Simulation summary

Formula  Symmetry  Case  Method  Remark  Result
β-MoSi$_2$  -  Si-site Te (TeSi), optimal growth conditions for doping, Te at -0.28 eV and Si at -0.49 eV on a chemical-potential scale where the pure elements are 0  r²SCAN with HSE06 band edges + a hydrogenic model with r²SCAN's band mass  an unsure finite-size correction; not checked against measurements  formation energy with Fermi level at valence band top (charge +1) 4.17 eV; formation energy with Fermi level at valence band top (charge 0) 4.71 eV
rutile SnO$_2$  #136  Co interstitial defect ($\mathrm{Co_{i}}$), growth conditions chosen to minimise the dopant's formation energy, Co chemical potential 0 eV referenced to the element  r²SCAN with HSE06 band edges  a lower state may be missing; not converged with the cell's size; an unsure finite-size correction; not checked against measurements  formation energy with Fermi level at valence band top (charge +4) -4.64 eV